DFT results

Formula; Symmetry; Case; Method; Result
Sn2Cu2Ni; P-6m2, No. 187; +2.4% [1-100]/[0001] shear strain; MACE-MPA-0 (machine-learned potential); minimum optical phonon frequency ω_min at the Γ point (imaginary modes negative) 68.40 cm^-1
InZn2N; R-3m, No. 166; -; DFT-HSE06; mean atomic volume 15.4 Å³/atom
Li4PbSb2; R-3m; -; DFT-HSE06; electron effective mass 0.20 m_e
YCu3Ga2; Cmmm; -; PET-MAD-S 1.6 (machine-learned potential); formation energy from the elements -0.43 eV atom⁻¹